DFT results

## amorphous Si3N4 surface with 4.3 NH2 nm⁻² and 4.3 NH nm⁻², reaction Mo(CO)6 → MoC6O6(NH2)* (in which the surface's Si-N bond parts, with what it took from the surface in brackets) at a full inhibitor layer of 1,2,4-triazole (bound by triazole + NH2* → C2H2N3* + NH3; 3.4 per nm²), slab cell with a surface area of 1.16 nm²
optB88-vdW//r2SCAN+rVV10 results
remark: not checked against measurements; its edge-sharing tetrahedra may be unusually reactive; one patch of a glass that a learned potential made; the slab has a lower form
transition-state energy (relative to the separated reactants): 1.21 eV
activation barrier (from the adsorbed state): 2.01 eV
shift of the transition-state energy by the inhibitor (inhibited less uninhibited surface, each at its best site): 0.31 eV
reaction energy (from the separated reactants to the adsorbed products): -0.43 eV